Calculated properties

1. Y₃Ni₂AuIn₃ [P31m, trigonal]: r2SCAN+SOC D(E) averaged from about 0.4 eV below to about 0.4 eV above EF 0.597 states/eV per atom